- C12H8O2S [C2/c]: rVV10 CBM effective mass 3.56 m_0